Simulation summary

rev-vdW-DF2 with spin-orbit coupling run on ZrSSe-on-SnS₂ bilayer, AbC AbC stacked, with the ZrSSe layer ordered Se-Zr-S upward, site order bottom to top, uppercase = anion, coherently strained layers (remark: not checked against measurements) finished: valence band maximum relative to the vacuum above (at Γ) = -5.861 eV, share of the valence band maximum on layer 1 from the bottom = 0.00 %, share of the valence band maximum on layer 2 from the bottom = 100 %, conduction band minimum relative to the vacuum above (at M) = -5.488 eV, share of the conduction band minimum on layer 1 from the bottom = 43 %, share of the conduction band minimum on layer 2 from the bottom = 57 %
HSE06 on r2SCAN+rVV10 geometries run on heterobilayer of PtSSe over PtS₂, stacked AbC BaC, with atomic planes Se, Pt, S from the bottom up in the upper layer, site order bottom to top, uppercase = anion, coherently strained layers (remark: not checked against measurements) finished: valence band maximum relative to the vacuum above (at Γ) = -6.860 eV, share of the valence band maximum on layer 1 from the bottom = 0.00 %, share of the valence band maximum on layer 2 from the bottom = 100 %, conduction band minimum relative to the vacuum above (at 0.50 of the way from Γ to M) = -5.206 eV, share of the conduction band minimum on layer 1 from the bottom = 83 %, share of the conduction band minimum on layer 2 from the bottom = 17 %